DFT results

r2SCAN+rVV10 run on clean W(110), reaction Mo(MeCp)(CO)2(NO) → O* + C8H7MoNO2* (Mo(MeCp)(CO)2(NO) = dicarbonyl(methylcyclopentadienyl)(nitrosyl)molybdenum) at a full inhibitor layer of butanethiol (bound by BuSH → C4H9S* + ½ H2; 6.1 per nm²), less one molecule per cell,, 1.48 nm² cell (remark: not checked against measurements; a spectator ligand has slipped on or left its metal; the inhibitors move aside, over an unknown barrier; the reference layer relaxed to a lower form) finished: ΔE_rxn (separated reactants → adsorbed products) = -2.70 eV
transition-state theory on ωB97M-V//r2SCAN+rVV10 run on methylated amorphous SiO2 (a model of SiOCH), with 2.8 Si-CH3 and 1.4 OH per nm², bis(hexafluoroacetylacetonato)copper adsorbed on a full inhibitor layer of (dimethylamino)trimethylsilane (bound by SiMe3(NMe2) + H* → SiC3H9* + C2H7N; 0.7 per nm²), 1.45 nm² cell (remark: not checked against measurements; crowded by its periodic images; one patch of a glass that a learned potential made; the slab may have a lower form; with estimated vibrations) finished: Arrhenius parameter Ea of molecular desorption at 250 °C = 0.97 eV, lg(k_des/s⁻¹), molecular desorption, T = 150 °C = 6.9, lg(k_des/s⁻¹), molecular desorption, T = 250 °C = 9.1, lg(k_des/s⁻¹), molecular desorption, T = 350 °C = 10.6
rev-vdW-DF2//r2SCAN+rVV10 run on clean TiN (100) facet, hydridodimethylaluminium adsorbed on a full inhibitor layer of butanethiol (bound by BuSH → C4H9S* + ½ H2; 5.6 per nm²), less one molecule per cell,, 1.78 nm² cell (remark: not checked against measurements; the reference layer relaxed to a lower form) finished: molecular adsorption energy (negative if bound) = -0.90 eV
transition-state theory on optB88-vdW//r2SCAN+rVV10 run on amorphous HfO2 with 6.7 OH per nm², reaction OH* + OctSH → C8H17S* + H2O (OctSH = 1-octanethiol), 2.39 nm² cell, gas at 10 Pa (remark: r2SCAN+rVV10 missed its lab check on sticking probabilities; a lower path may exist; one patch of a glass that a learned potential made) finished: base-10 logarithm of the per-site net rate in s⁻¹ at 150 °C, assuming no competing reactions = 0.6, base-10 logarithm of the per-site net rate in s⁻¹ at 250 °C, assuming no competing reactions = 3.2, base-10 logarithm of the per-site net rate in s⁻¹ at 350 °C, assuming no competing reactions = 3.0, base-10 logarithm of the per-site net rate in s⁻¹ at 450 °C, assuming no competing reactions = 2.6